Computed values

crystal  space group  measured  theory  calculated band gap [eV]
H  P63/mmc  H2 (solid, P63/mmc): band gap = 15.0 eV (solid molecular hydrogen)  GW (G0W0 from PBE)  14.52
SnGeSi4  C2221  -  DFT (PBE)  0.41